Simulation summary

Task: estimate the r²SCAN+rVV10 result for one Ir atom on free-standing monolayer GaSe with one Se vacancy in the upper face (remark: not checked against measurements; a trap on the path costs more to leave; from below, a trap on the path costs more to leave; assumes that the spin changes freely; leaving the opening costs more).
Answer: activation energy for passing through the sheet from above, starting from the landing site 4.45 eV and through-layer migration barrier for an atom landing on the lower face, relative to its landing site 0.15 eV

Task: estimate the DLPNO-CCSD(T)/CBS//B3LYP-D4 plus ωB97M-V/SMD solvation result for Si-O cleavage by aqueous HO2⁻ (O-O bond preserved) in a SiF3-OSiH3 cluster representing SiO2 (3 further explicit waters, etchant at 1 mol/L, associative path) (remark: this method missed its lab check; the change with temperature is unreliable).
Answer: base-10 logarithm of the per-bond Eyring rate in s⁻¹ at 80 °C and an etchant concentration of 1 mol L⁻¹ 1.5

Task: estimate the hybrid DFT (HSE06) result for oxygen vacancy near the a-Al2O3/a-InGaZnO4 interface (2.0 Å into the amorphous Al2O3 from interface 2, total charge +2, reaction: H in the O vacancy + H on a nearby anion → the vacancy + H2) (remark: one path at one site in one model; may include a change elsewhere in the stack; not checked against measurements).
Answer: back-reaction barrier, Eb,rev 0.75 eV

Q: What does HSE06 on r²SCAN+rVV10 geometries give for a freestanding (111)-oriented monoclinic Hf0.5Zr0.5O2 (P21/c) thin film with a thickness of 3 cation layers (Hf and Zr in alternate planes, with 4 H2O taken up on each face per 49 Å² cell) (remark: the same calculation in r2SCAN+rVV10 missed its lab check)?
A: The surface formation energy (mean of both faces, relative to the crystal and free H2O at 0 K) is -0.08 J m⁻² and the ΔE per adsorbed H2O with respect to the clean film (negative when adsorption is favored) is -1.037 eV.

Task: estimate the DFT (r2SCAN) result for a Zn atom (neighbours O at 1.97, 1.97, 1.98 and 2.11 Å; nearest metal Zn at 2.79 Å; 2.51 Å from the defect) at an O vacancy (charge +2; the missing O was bonded to 1 In and 3 Zn; nearest metals Zn at 1.8 Å, Zn at 2.4 Å, Zn at 2.5 Å, Zn at 2.9 Å and In at 3.2 Å) in amorphous In-Ga-Zn oxide (In:Ga:Zn = 5:1:6) (remark: such values missed their lab check; a learned potential made the glass).
Answer: ⁶⁷Zn C_Q 20.5 MHz and asymmetry ηQ of the quadrupole coupling tensor 0.64

Task: estimate the DFT (PBEsol) result for Sc,Nb:HfO2, orthorhombic Pbcn, 3.12% Sc + 3.12% Nb on cation sites (stress-free, one quasi-random Hf30ScNbO64 cell) (remark: not checked against measurements).
Answer: pseudocubic lattice parameter, shortest axis 4.898 Å, pseudocubic lattice parameter bpc, with apc ≤ bpc ≤ cpc 5.195 Å and long-axis lattice parameter of the pseudocubic cell 5.713 Å

Task: estimate the r²SCAN+rVV10 result for the removal of one surface atom as RuOF4(g) on Ru(0001), with a quarter layer of O in hcp hollows (2×2), after adsorbing 15.9 F per nm² (1.01 nm² cell) (remark: not checked against measurements; a rebuilt layer, which a real surface needn't reach; an upper bound).
Answer: removal energy at the easiest site found, with any ligands taken from the surface 3.37 eV

Q: What does DFT (r2SCAN) give for gallium sesquioxide (space group C2/m) (β-gallia-type structure, axes b < c < a, β = 104°, in hydrostatic tension)?
A: The strain energy at 0.8% mean linear strain is 3.1 meV per atom, the strain energy at 2% mean linear strain is 19.8 meV per atom and the strain energy at 3% mean linear strain is 43.3 meV per atom.

Task: estimate the DFT (r2SCAN) result for an O atom (bonded to 1 In, 2 Ga and 1 Zn; 2.81 Å from the defect) at an O vacancy (charge 0; the missing O was bonded to 3 In; nearest metals In at 1.9 Å, In at 2.0 Å, In at 2.1 Å, Zn at 2.9 Å and Ga at 3.4 Å) in a-InGaZnO4 obtained at a quenching rate of 3 K ps⁻¹ (remark: such values missed their lab check; a learned potential made the glass).
Answer: ¹⁷O quadrupolar coupling constant C_Q 3.11 MHz and asymmetry ηQ of the quadrupole coupling tensor 0.88

Q: What does DFT (r2SCAN) give for a Ga atom (bonded to 4 O; 2.90 Å from the defect) at an O vacancy holding one H (charge -1; as H on metal; the missing O was bonded to 1 In and 2 Ga; nearest metals Ga at 1.8 Å, In at 2.0 Å, Ga at 2.7 Å, Ga at 3.0 Å and Ga at 3.5 Å) in a-InGaO (In:Ga = 3:1) (remark: not checked against measurements; a learned potential made the glass; it may ionize in a larger cell; metals trap two of the electrons, and in HSE06 such forms are almost never as stable as charge +1; without the cell's charged background, about 0.2 eV higher per unit of positive charge; with the core hole its sign may differ)?
A: The ΔEB(Ga 1s, initial state) with respect to the pristine-film Ga average is -0.58 eV and the defect-induced initial-state shift in the Ga 1s binding energy of the same atom is -0.37 eV.

Q: What does rev-vdW-DF2 give for Si2 on Al-terminated γ-TiAl(110)?
A: The net QTAIM charge on the adsorbate is -2.57 e, the adsorbate-induced work function change, one adsorbate per 1.37 nm² is 0.21 eV and the highest harmonic vibrational frequency of the adsorbate is 340 cm⁻¹.

Task: estimate the ωB97M-V//r²SCAN+rVV10 result for HfCl4 on monoclinic HfO2(001) after fluorination to 7.6 bridging F per square nanometre (coverage 0.95 per nm², intact) (remark: not checked against measurements; one of several forms of this termination; the surface is metastable, as it has a lower form).
Answer: binding energy to the surface (negative if bound) -2.69 eV